Calculations on a sheet of HfPtSe3Te with revPBE (remark: doubtful) yield a work function Φ of 4.37 eV.
With r2SCAN+D3(BJ)-ATM, we obtain for a neutral P vacancy (site 3 of 5) in InGa3AlP5 (space group R3m) (40-atom cell) (remark: doubtful) a cell spin magnetic moment of 1 μ_B.